Calculations on the band of the antisymmetric In-C stretch of CH3 bonded to In (one mode per cell) at the reacting site after the step O-H* + InMe3 → O-InMe2* + CH4 on hydroxylated m-HfO$_2$(-111) with 2.3 terminal and 2.3 bridging OH groups per nm² (1.3 nm² per periodic cell) with rev-vdW-DF2 (remark: the product may have lower forms) yield a mean length of the bonds involved in the stretch of 2.162 Å. With rev-vdW-DF2, we obtain for the band of the Si-O stretch of O bonded to Hf and Si (mixed with the Hf-O stretch of O bonded to Hf and Si; one mode per cell) at the reacting site after the step Hf-O-H* + TiCl4 → Hf-O-TiCl3* + HCl (earlier: HfCl4 binds at O-H and loses Cl as HCl, then H2O replaces the grafted group's Cl with OH, releasing HCl (three times)) on α-cristobalite SiO$_2$(101) surface with 4.9 single silanol groups per nm² (1.6 nm² per periodic cell) (remark: the product may have lower forms) a mean length of the bonds involved in the stretch of 1.633 Å. Calculations on the band of the Si-Si stretch of SiH bonded to two Cl and Si (mixed with the symmetric Si-Cl stretch of Cl bonded to Si; motion of the slab's own bonds; one mode per cell) at the reacting site after the step SiH2Cl2(g) → SiHCl2* + H* (at the two atoms of one dimer (bare Si and bare Si)) on 2×1 reconstruction of clean Si$_{0.25}$Ge$_{0.75}$(001) (2.5 nm² per periodic cell) with PBEsol (remark: the product may have lower forms) yield a mean length of the bonds involved in the stretch of 2.326 Å. Calculations on the band of the symmetric Ge-H stretch of GeH3 bonded to Ge (one mode per cell) at the reacting site after the step Ge2H6(g) → GeH3* + GeH3* (at the two atoms of one dimer (bare Si and bare Ge)) on otherwise H-covered Si(001)-2×1 (2.4 nm² cell) with PBEsol (remark: the product may have lower forms) yield a mean length of the bonds involved in the stretch of 1.537 Å. Calculations on the band of the N-C stretch of CH2 bonded to N and Ru (mixed with the N-C stretch of CH3 bonded to N; one mode per cell) at the reacting site after the step NMe2* → MeN=CH2* + H* (earlier: NMe2 is adsorbed alone) on bare ruthenium (0001) substrate (1.0 nm² per periodic cell) with r2SCAN+rVV10 (remark: the product may have lower forms) yield a mean length of the bonds involved in the stretch of 1.441 Å, an axial component of the bond's Cartesian interatomic force constant of 20.3 eV/Å² and a contribution of the assigned motion to the band of 40 %. With PBEsol, we obtain for the band of the C-H stretch of CH bonded to two C and Co (5 modes per cell) at the reacting site after the step CoCp(CO)2 → Co(C5H5)(CO)* + CO* on bare Ir(111) (1.0 nm² cell) (remark: the product may have lower forms) a mean length of the bonds involved in the stretch of 1.091 Å. With PBEsol, we obtain for the band of the antisymmetric N-C stretch of CH3 bonded to N (mixed with the rock of CH3 bonded to N; the lower in wavenumber of 2 such; one mode per cell) at the reacting site after the step SiMe3(NMe2) → SiMe3* + NMe2* on bare copper (111) substrate (0.9 nm² per periodic cell) (remark: the product may have lower forms) a mean length of the bonds involved in the stretch of 1.459 Å. With PBEsol, we obtain for the band of the O-H stretch of hydrogen-bonded OH bonded to Ga and In (one mode per cell) at the reacting site after the step O-MoO2Cl* + H2O → O-MoO2(OH)* + HCl (earlier: MoO2Cl2 binds at O-H and loses Cl as HCl) on amorphous InGaZnO4 with 6.9 OH per nm² (1.2 nm² cell) (remark: one small patch, and a learned potential made the glass; the product may have lower forms) a mean length of the bonds involved in the stretch of 0.988 Å. Calculations on the band of the C-C stretch of CH bonded to two C and Ru (mixed with the skeletal bend at CH bonded to two C and Ru; C-C stretch of CH2 bonded to two C; the lower in wavenumber of 2 such; one mode per cell) at the reacting site after the step Ru(chd)(CO)3 → Ru(chd)(CO)2* + CO (chd = 1,3-cyclohexadiene) on (0001) surface of β-Si$_3$N$_4$ bearing 6.0 NH$_2$ and 6.0 NH per square nanometer (1.5 nm² per periodic cell) with PBEsol (remark: the product may have lower forms) yield a mean length of the bonds involved in the stretch of 1.431 Å. With PBEsol, we obtain for the band of the antisymmetric C-H stretch of CH3 bonded to N (mixed with the antisymmetric C-H stretch of CH3 bonded to Si; the higher in wavenumber of 2 such; 2 modes per cell) at the reacting site after the step SiMe2(NMe2)2 → SiMe2(NMe2)* + NMe2* on (0001)-oriented α-Al$_2$O$_3$ with a bare surface (1.4 nm² per periodic cell) (remark: other bonds also changed, which the equation doesn't show; the product may have lower forms) a mean length of the bonds involved in the stretch of 1.102 Å. With rev-vdW-DF2, we obtain for the band of the Mo-O stretch of O bonded to Mo (the higher in wavenumber of 2 such; one mode per cell) at the reacting site after the step S-H* + MoO2Cl2 → S-MoO2Cl* + HCl on Ge(100)-(2×1), with one SH and one H on each dimer, and every SH on the same side of the row (1.3 nm² cell) (remark: the product may have lower forms) a mean length of the bonds involved in the stretch of 1.696 Å. Calculations on the band of the symmetric N-C stretch of CH3 bonded to N (one mode per cell) at the reacting site after the step SiMe3(NMe2) → SiMe3* + NMe2* on W(110), with half a layer of O in threefold hollows (2×1) (1.1 nm² cell) with rev-vdW-DF2 (remark: the product may have lower forms) yield a mean length of the bonds involved in the stretch of 1.476 Å.